Simulation summary

Crystal, Symmetry, Case, Method, Remark, Result
Ni3Mo, P63/mmc, "neutral Vac_Mo center, 24-atom host supercell", DFT (r2SCAN), -, DOS near E_F (about ±0.4 eV) 0.820 states/eV per atom
PdRuGeSi, Pmn21, "Pb_Si center, 1-in-8 replacement", DFT-PBEsol, -, theoretical gap between the highest occupied and lowest unoccupied levels 0.000 eV
Al5Cu7Zr, C2, -, optB86b-vdW, -, DOS near E_F (about ±0.4 eV) 0.294 states/eV per atom
Ag2TeI6, P-31m, "sheet, 2 layers", HSE06+D3, -, ionisation energy 6.50 eV
KFeS3, R-3m, -, PET-OMat-S (machine-learned potential), -, heat of formation -0.50 eV per atom
Sc5Y3N8, C2/m, "C_N center (site 1 of 4), 1-in-16 replacement", hybrid DFT (HSE06), doubtful: it includes the strain energy of another functional's geometry, substitutional energy 4.47 eV
MnNi3, I4/mmm, -, DFT-PBEsol, not the ground state; doubtful, degree of spin polarisation around E_F 7.05 %
Au5Ag2Cu, I4/mmm, "(100) surface, 10.0 Å film", DFT-PBEsol, doubtful, DOS near E_F (about ±0.2 eV) 0.280 states/eV per atom
AlIn4P4As, I-4m2, -, PET-OMat-S (machine-learned potential), -, K_0 60 GPa
Sn3CuPd12, P4/mmm, "neutral Cu_Sn center (site 2 of 2), 32-atom host supercell", DFT (r2SCAN), -, average outward displacement of the defect's nearest neighbors -0.031 Å; maximum change in position of a host atom 0.063 Å
CuBe, Pm-3m, "(110) surface plane, 9.4 Å slab", DFT-PBEsol, -, theoretical energy band gap 0.00 eV
BiAg2NaBr6, R3, -, DFT (r2SCAN), -, theoretical widest band gap in the vicinity of the Fermi level 2.694 eV; theoretical gap between the highest occupied and lowest unoccupied levels 2.694 eV